Computed values

PET-MAD-S 1.6 (machine-learned potential) gives Ir5Ge (iridium germanide) (C2/m) a formation energy from the elements of 0.07 eV/atom. vdW-DF gives Ba2CaNbS6 (barium calcium niobium sulfide) (C2/m) (remark: doubtful: it includes the strain energy of another functional's geometry) a formation energy from the elements of -1.91 eV/atom. r2SCAN gives Hg2Zn5S7 (mercury zinc sulfide) (I-4m2) a formation energy from the elements of -0.76 eV/atom. r2SCAN predicts that HfCo3Si4 (hafnium cobalt silicide) (Pm) (remark: doubtful: it includes the strain energy of another functional's geometry) has a formation energy from the elements of -0.34 eV/atom. rVV10 predicts that C5H5FBrN (P21/m) has a formation energy from the elements of -0.33 eV/atom. SCAN predicts that AlB6As7 (R3) has a formation energy from the elements of -0.08 eV/atom. vdW-DF-cx predicts that Cs4IrS4 (cesium iridium sulfide) (C2/m) (remark: not the ground state; doubtful: it includes the strain energy of another functional's geometry) has a formation energy from the elements of -1.03 eV/atom. r2SCAN predicts that Cu2SiS4 (I-42m) has a formation energy from the elements of -0.44 eV/atom. r2SCAN gives LaCoH5 (Immm) a formation energy from the elements of -0.47 eV/atom. PBEsol gives intermetallic Au8AgSn2 (C2/m) a formation energy from the elements of -0.05 eV/atom. r2SCAN gives BaBiCuS2Se (Cmcm) a formation energy from the elements of -1.06 eV/atom. optPBE-vdW predicts that BiAs3Te6 (P21/m) (remark: doubtful: it includes the strain energy of another functional's geometry) has a formation energy from the elements of -0.02 eV/atom. vdW-DF-cx predicts that intermetallic Ag7Cu (C2/m) (remark: doubtful: it includes the strain energy of another functional's geometry) has a formation energy from the elements of 0.04 eV/atom. r2SCAN gives intermetallic CaCd (Pnma) a formation energy from the elements of -0.33 eV/atom. PBEsol predicts that NiAuIn3 (P2/m) has a formation energy from the elements of -0.16 eV/atom. rev-vdW-DF2 gives MgGa2SiO6 (P-6m2) a formation energy from the elements of -2.18 eV/atom. PET-OMAD-S (machine-learned potential) gives intermetallic La4Al3 (R-3) a formation energy from the elements of -0.34 eV/atom. SevenNet-l3i5 (machine-learned potential) predicts that strontium subnitride (R-3m) (remark: doubtful: it includes the strain energy of another functional's geometry) has a formation energy from the elements of -0.57 eV/atom. PET-OMat-S (machine-learned potential) gives Cu2CrGeSe4 (I-42m) a formation energy from the elements of -0.22 eV/atom. LDA gives ReMo2Se4Te2 (P3m1) (remark: doubtful: it includes the strain energy of another functional's geometry) a formation energy from the elements of -0.30 eV/atom. PET-MAD-S 1.6+D3(BJ) (machine-learned potential) gives NaAg3ZrSe2S2 (Cmm2) a formation energy from the elements of -0.84 eV/atom. optB88-vdW gives intermetallic Hf2Pt3Ru3 (Pmmm) (remark: doubtful: it includes the strain energy of another functional's geometry) a formation energy from the elements of -0.69 eV/atom. PBEsol predicts that ZrTi3Pt4In2Sb2 (C2) has a formation energy from the elements of -0.81 eV/atom. PBEsol predicts that Tl4SeS (R-3m) has a formation energy from the elements of -0.30 eV/atom. MACE-MPA-0 (machine-learned potential) gives AgZnNbO4 (silver zinc niobium oxide) (C2) (C2 order) a formation energy from the elements of -1.75 eV/atom. LDA gives intermetallic Ca2Au6In (Fm-3m) (remark: doubtful: it includes the strain energy of another functional's geometry) a formation energy from the elements of -0.41 eV/atom. r²SCAN+D3(BJ) predicts that GaAlTe3 (Cmc21) has a formation energy from the elements of -0.42 eV/atom. RPA@r²SCAN gives tin(II) sulfide (I4/mmm) (remark: doubtful: it includes the strain energy of another functional's geometry) a formation energy from the elements of -0.49 eV/atom. Experimentally, SnS (Pnma) has a formation enthalpy of -100.4 kJ/mol, or -0.5203 eV/atom (298 K, marked uncertain). PBEsol predicts that Pt10SeS7 (P1) has a formation energy from the elements of -0.38 eV/atom. AM05 predicts that SrLa2Te2F4 (I4/mmm) (remark: doubtful: it includes the strain energy of another functional's geometry) has a formation energy from the elements of -3.06 eV/atom. PET-MAD-S 1.6 (machine-learned potential) predicts that Ag2F3 (silver fluoride) (P4/mmm) has a formation energy from the elements of -1.17 eV/atom. rSCAN gives In2Sb4O8BrCl (I4/mmm) a formation energy from the elements of -1.54 eV/atom.